Within HSE06 (relaxed in HSE06), an interstitial H₂ molecule in amorphous In-Ga-Zn oxide (In:Ga:Zn = 2:3:1) (averaged over sites adjacent to voids, EF at the CBM, relative to H₂ gas) (remark: a learned potential made the glass; not checked against measurements) is found to have an energy to form the defect with net charge 0 and H₂ intact of 0.27 eV.

Within harmonic transition-state theory on RPBE//rev-vdW-DF2, CHCHO* dissociation into HCO* and CH* on Ru(0001) is found to have a 200 °C forward rate constant, log10(k/s⁻¹) of 7.6, a 300 °C forward rate constant, log10(k/s⁻¹) of 8.5, a 400 °C forward rate constant, log10(k/s⁻¹) of 9.1 and a base-10 logarithm of the per-site reverse rate constant in s⁻¹ at 300 °C and unit coverages of 7.2.

the gas-phase reaction Rh(C5Me5)(chd) + NH3 → Rh(NH2)(chd) + C5Me5H (chd: 1,3-cyclohexadiene) was studied in ωB97M(2)//PBE0-D3(BJ) (remark: not checked against measurements), where its molar enthalpy of reaction, Δ_rH_m, at 298 K equals 234.0 kJ mol⁻¹.

Within LAK on r2SCAN geometries, an O atom (bonded to 2 In and 2 Zn; to 2 In and 1 Zn without the defect; 2.59 Å from the defect) at interstitial H (charge -1; as H on metal; nearest metals Zn at 1.7 Å, In at 1.9 Å, In at 2.8 Å, Zn at 3.0 Å and Zn at 3.2 Å) in In-Ga-Zn oxide (amorphous, 3:1:2 metal atomic ratio) (remark: such values missed their lab check; a learned potential made the glass; usually not the lowest form at this charge; includes a lasting rearrangement of the glass) is found to have a ¹⁷O quadrupolar coupling constant C_Q of 2.55 MHz.